Simulation summary

We ran LAK on r2SCAN geometries on an O atom (neighbours Ga at 1.95 Å (which has 5 O), Zn at 2.04 Å (4 O), In at 2.25 Å (5 O), In at 2.42 Å (6 O); 2.68 Å from the defect) at an O vacancy (charge +1; the missing O was bonded to 3 In and 1 Zn; nearest metals In at 2.1 Å, Zn at 2.2 Å, In at 2.6 Å, In at 3.1 Å and In at 3.3 Å) in amorphous InGaZnO4 (cooled at 3 K/ps) (remark: not checked against measurements; a learned potential made the glass; it may ionize in a larger cell; this form is never the stable one in HSE06) and found that its isotropic component of the ¹⁷O hyperfine tensor is -92.0 MHz, its smallest-magnitude principal component of the oxygen-17 hyperfine interaction is -86.0 MHz, its intermediate-magnitude principal value of the ¹⁷O hyperfine tensor is -86.0 MHz and its ¹⁷O hyperfine principal value (largest in magnitude) is -104 MHz.